La₄IrCu₂Si₃HCl(0001) surface [R3m] | r2SCAN meta-GGA | specific surface energy: 0.38 J m-2
WSi [P4/mmm] | r2SCAN meta-GGA | V/N: 14.0 A^3/atom
(CO₂)₅(BCl₃) [P1] | r2SCAN+rVV10 | incompressibility: 7 GPa
C49 HfGe₂, neutral germanium vacancy (V_{Ge}) | r2SCAN meta-GGA | neutral vacancy formation energy E_f for the highest-electronegativity element: 0.48 eV | change in total cell magnetization due to one vacancy: 0.00 Bohr magnetons